DFT results

a W2Mo5(101) slab (space group I4/mmm) (d_slab = 9.3 Å) was studied in LDA (remark: doubtful), where its DOS near EF (about ±0.2 eV) equals 0.818 states/eV per atom.
Within HSE06, a Sc4Pd2Ag(0001) slab (space group R-3m) (d_slab = 22.2 Å) is found to have a DOS near EF (about ±0.2 eV) of 0.676 states/eV per atom.
Within r²SCAN, a (001) thin film of Ni2AuCu8 (~11 Å thick, indexed on the ordered crystal's axes, outermost Cu replaced by Ag) is found to have a DOS near EF (about ±0.2 eV) of 0.429 states/eV per atom.
Within LDA, a La4AgIn(110) slab (space group P4/mmm) (d_slab = 11.1 Å) is found to have a DOS near EF (about ±0.2 eV) of 1.371 states/eV per atom.
a Zr3RhGa5(10-10) slab (space group P-62m) (d_slab = 11.4 Å) was studied in HISS, where its DOS near EF (about ±0.2 eV) equals 0.193 states/eV per atom.
A (110) thin film of TiTe4 (ca. 14 Å thick, outermost tellurium exchanged for sulfur) was studied in vdW-DF2 (remark: doubtful), where its DOS near EF (about ±0.2 eV) equals 0.320 states/eV per atom.
a L12 Pt3In(311) slab (d_slab = 7.2 Å) was studied in SG4, where its DOS near EF (about ±0.2 eV) equals 0.852 states/eV per atom.
Within PBEsol, a (110) film of Pd2Au8Ag (about 8 Å thick (on the ordered crystal's own axes), with Ni for the outermost Au) is found to have a DOS near EF (about ±0.2 eV) of 0.731 states/eV per atom, a spin polarization ratio near the Fermi energy of -46.32 % and a maximum local spin moment of 0.443 μB.
Within HSE06, the (100) surface of PtAl3 (space group Pnma) (6.8 Å film) is found to have a DOS near EF (about ±0.2 eV) of 0.111 states/eV per atom.
The (100) surface of BaMgAg (space group P4/nmm) (11.7 Å film) was studied in r²SCAN (remark: doubtful), where its DOS near EF (about ±0.2 eV) equals 0.737 states/eV per atom.
Within v2-sregTM, a Pt2Au(100) slab (space group I4/mmm) (d_slab = 7.0 Å) is found to have a DOS near EF (about ±0.2 eV) of 1.094 states/eV per atom.
a VSnO4(110) slab (space group I4_1md) (d_slab = 9.2 Å) was studied in PBEsol, where its DOS near EF (about ±0.2 eV) equals 0.310 states/eV per atom, its spin polarization ratio near the Fermi energy equals 59.67 % and its maximum local spin moment equals 0.802 μB.
A (110) thin film of Pd5Sn (slab thickness ca. 9 Å, Miller indices {111} in the underlying cubic lattice, Ni substitution at the outermost Pd positions) was studied in PBEsol, where its DOS near EF (about ±0.2 eV) equals 1.361 states/eV per atom, its spin polarization ratio near the Fermi energy equals -58.76 % and its maximum local spin moment equals 0.703 μB.
a BaCaPt(100) slab (space group P4/nmm) (d_slab = 4.7 Å) was studied in optPBE-vdW (remark: doubtful), where its DOS near EF (about ±0.2 eV) equals 0.759 states/eV per atom.
Within LDA, an IrIn2O6(001) slab (space group Pnnm) (d_slab = 13.1 Å) is found to have a DOS near EF (about ±0.2 eV) of 0.548 states/eV per atom.
Within r2SCAN+SOC, a Ba2SrAg(100) slab (space group Pnma) (d_slab = 4.2 Å) is found to have a DOS near EF (about ±0.2 eV) of 1.145 states/eV per atom.
Ta2Nb (space group P-3m1) was studied in SCAN, where its DOS near EF (about ±0.2 eV) equals 1.247 states/eV per atom and its mean Fermi velocity ⟨vF⟩ equals 4.003 10⁵ m/s.
Within MGGAC, the (100) surface of HfTi2Si2 (space group P4/mbm) (3.4 Å film) is found to have a DOS near EF (about ±0.2 eV) of 1.215 states/eV per atom.
Within PBEsol, a KAu3Sn3(100) slab (space group Pmmn) (d_slab = 9.3 Å) (remark: doubtful: the k-mesh, or the interpolation on it, may be too coarse) is found to have a DOS near EF (about ±0.2 eV) of 0.299 states/eV per atom.
Within HSE06, a RuCo2Ni3Al6(100) slab (space group P2/m) (d_slab = 18.1 Å) is found to have a DOS near EF (about ±0.2 eV) of 0.239 states/eV per atom, a spin polarization ratio near the Fermi energy of 10.75 % and a maximum local spin moment of 1.717 μB.
Within r2SCAN+SOC, an Au4InGa2(10-11) slab (space group R-3m) (d_slab = 3.6 Å) is found to have a DOS near EF (about ±0.2 eV) of 0.295 states/eV per atom.
a Ta2Ge(100) slab (space group Pnma) (d_slab = 10.2 Å) was studied in HSE06, where its DOS near EF (about ±0.2 eV) equals 0.398 states/eV per atom.
Within PBEsol, a CrPdP(10-10) slab (space group P-62m) (d_slab = 16.4 Å) is found to have a DOS near EF (about ±0.2 eV) of 0.422 states/eV per atom, a spin polarization ratio near the Fermi energy of 52.37 % and a maximum local spin moment of 3.173 μB.
The (001) surface of NpS2 (space group P4/nmm) (7.5 Å film) was studied in LDA, where its DOS near EF (about ±0.2 eV) equals 2.395 states/eV per atom, its spin polarization ratio near the Fermi energy equals 89.71 % and its maximum local spin moment equals 3.256 μB.